Computed values

According to r²SCAN, the N self-interstitial (N_i) in beta-silicon nitride (most favourable atomic arrangement for each defect charge) (remark: not checked against measurements) has a lowest diagonal component of the elastic dipole tensor in its principal axes, for charge state -1 and a Fermi level at the valence band edge (positive if it swells the crystal) of 0.3 eV, an intermediate principal value of the elastic dipole tensor (positive = expansive) for charge state -1, Fermi level at the VBM of 13.0 eV and a largest principal elastic dipole component, q = -1, Fermi level referenced to and set at the VBM (positive sign for lattice dilation) of 22.5 eV.

At the HSE06 (partly with r2SCAN force constants) + T-matrix and Boltzmann transport level, Te at the C position (Te_C) in 4H-silicon carbide (P6_3mc) (polytype 4H, cubic (k) C site, charge state +2, N_def = 1E20 cm^-3, carrier scattering of phonons omitted) (remark: the same calculation in r2SCAN missed its lab check on dopants that give free carriers; the defect's scattering is probably a little low; from a small supercell, whose images affect the defect strongly) shows an average defect scattering rate of 2 THz phonons from the force-constant difference alone of 0.095 ns⁻¹, an average defect scattering rate of 3 THz phonons from the force-constant difference alone of 0.54 ns⁻¹, an average defect scattering rate of 4 THz phonons from the force-constant difference alone of 2.1 ns⁻¹, an average defect scattering rate of 6 THz phonons from the force-constant difference alone of 95 ns⁻¹, an average defect scattering rate of 8 THz phonons from the force-constant difference alone of 140 ns⁻¹ and an average defect scattering rate of 12 THz phonons from the force-constant difference alone of 110 ns⁻¹.

At the BEEF-vdW on rescaled rev-vdW-DF2 geometries level, Sn in place of one Ni atom 1.7 Å below the Ni/Si-terminated NiSi(111) surface (axes b < a < c, Sn relaxes off the site) (remark: the same calculation in rev-vdW-DF2 missed its lab check on pure metals; metastable, as the impurity lies over 1 eV lower away from the site; reference state: metastable, as a structure with a displaced host atom lies over 1 eV lower) shows a seg. energy (ref. like site at depth 4.0 Å, negative favors this site) of -1.07 eV.

At the rev-vdW-DF2//r2SCAN+rVV10 level, H2 adsorbed on Si(111), with one H on each top Si atom (coverage 0.87 per nm², intact) (remark: not checked against measurements) shows an adsorption energy (negative if bound) of -0.04 eV.

At the r2SCAN-D4//ωB97X-D3(BJ) level, the gas-phase dissociative ionization e⁻ + Sn(O2CH)2 → Sn(O2CH)⁺ + O2CH + 2 e⁻ (remark: not checked against measurements) shows a thermodynamic threshold (T = 0 K) of 11.03 eV.

According to r²SCAN, an O atom (bonded to 1 In and 2 Ga; 3.18 Å from the defect) at an O vacancy (charge 0; the missing O was bonded to 2 In and 1 Ga; nearest metals In at 1.5 Å, Ga at 1.7 Å, In at 2.5 Å, Zn at 3.2 Å and In at 3.5 Å) in amorphous InGaZnO4 of low density (5.53 g/cm³) (remark: such values missed their lab check; a learned potential made the glass) has a NQCC C_Q for ¹⁷O of 5.15 MHz and an electric field gradient asymmetry parameter of 0.46.

According to GGA-PBEsol, cubic intermetallic V3Co (Pm-3n) (crystal structure from r2SCAN) has an average carrier speed at the Fermi level of 3.11 ×10⁵ m/s.

According to transition-state theory on optB88-vdW//r2SCAN+rVV10, AlCl3 adsorbed on a full inhibitor layer of (dimethylamino)trimethylsilane (bound by SiMe3(NMe2) + H* → SiC3H9* + C2H7N; 2.8 per nm²) on amorphous SiO2 surface with an OH density of 4.1 nm⁻² (lateral cell area: 1.45 nm²) (remark: not checked against measurements; one patch of a glass that a learned potential made; the slab has a lower form; with estimated vibrations) has an Arrhenius E_des for intact molecular desorption at 250 °C of 0.86 eV, a log10 of the molecular desorption rate constant in s⁻¹ at 150 °C of 7.3, a log10 of the molecular desorption rate constant in s⁻¹ at 250 °C of 9.3 and a log10 of the molecular desorption rate constant in s⁻¹ at 350 °C of 10.6.

At the ωB97X-D3(BJ) level, the VO(C2H5)Cl2···Zn(C2H5)Cl product complex formed by gas-phase ligand exchange between VOCl3 and Zn(C2H5)2 (in the singlet electronic state) shows a Zn–Cl separation for the bond created by the reaction of 2.14 Å and a MBO(Zn–Cl) for the bond formed during the reaction of 0.94.

At the LAK on r2SCAN geometries level, an In atom (bonded to 5 O; 3.46 Å from the defect) at an O vacancy (charge 0; the missing O was bonded to 3 In and 1 Zn; nearest metals Zn at 1.9 Å, In at 2.1 Å, In at 2.2 Å, In at 2.7 Å and Zn at 3.3 Å) in amorphous In-Zn-O with In:Zn = 1:1 (remark: such values missed their lab check, which had only other elements; a learned potential made the glass; the structure isn't a minimum in HSE06; it may ionize in a larger cell) shows a ¹¹⁵In quadrupolar coupling constant C_Q of 199 MHz.

According to HSE, N at the O position complexed with N at the O position (N_O–N_O) in wurtzite zinc(II) oxide (P6_3mc) (charge +1, spin 1/2, about C1 symmetry, nucleus: Zn with 3 O at 1.92 to 1.93 Å and 1 N at 2.11 Å, 2.82 Å from the atom with the most spin) (remark: this charge is never the stable one; the isotropic part lacks core polarization) has an isotropic hyperfine coupling constant of ⁶⁷Zn of 26.0 MHz and a ⁶⁷Zn dipolar hyperfine coupling T (A∥ = a_iso + 2T) of 3.08 MHz.

At the RPBE on r2SCAN geometries level, the O primary knock-on atom (PKA) in aluminium oxide (corundum, PKA CN = 4 (Al), N = 190 atoms, T = 0 K, impulse ~3° off [10-10] and 39° off a PKA→ligand vector, impact parameter b = 0.2 Å for the O atom 2.9 Å ahead, one MD run with E_PKA = 56.3 eV) (remark: not checked against measurements) shows a stored energy of the relaxed damage of 10.92 eV.

According to HSE06 on r2SCAN geometries, a Ga atom (bonded to 4 O at 1.82 to 1.89 Å) in amorphous mixed oxide of indium, gallium and zinc in the atomic proportions 4:2:3 (pristine, quenched model 6) (remark: such values missed their lab check; a learned potential made the glass) has a ⁷¹Ga quadrupole coupling C_Q (eQV_zz/h) of 18.8 MHz.

According to rev-vdW-DF2, the reaction CHC* → C2* + H* on Co/Si-terminated CoSi(100) precovered with 13.7 Si per nm² (1.17 nm² cell) (remark: not checked against measurements; the surface itself rearranges; the layer rearranges into a higher form than its reference, and a lower one may exist) has a reaction energy with each species adsorbed separately of 0.55 eV.

At the PBEsol on r2SCAN+rVV10 geometries level, Si in place of Zr at the 180° domain wall on (010) in polar orthorhombic (Pca21) ZrO2 (with the tetragonal pattern kept and the polar layers in register, charge 0, defect at (0, 0, 0) of the non-polar parent's cell, one defect per 54 Å² of wall, wall moving with oxygen staying in its cation tetrahedron) (remark: not checked against measurements; the defect partly reverses its neighbours; the wall slides freely from some places) shows an overall migration barrier of the domain wall past the defect in the easier direction of 0.928 eV and an overall migration barrier of the domain wall past the defect in the harder direction of 0.928 eV.

At the r²SCAN level, HfO2 in the polar orthorhombic Pca2_1 phase ((001) orientation, +1% biaxial strain, uniform P reversal, polar ↔ spacer layer exchange) (remark: the same calculation in r2SCAN+rVV10 missed its lab check; real films switch at far lower fields) shows an intrinsic switching field from the maximum slope of the energy path, forward of 18.3 MV/cm and an intrinsic switching field from the maximum slope of the energy path, backward of 17.8 MV/cm.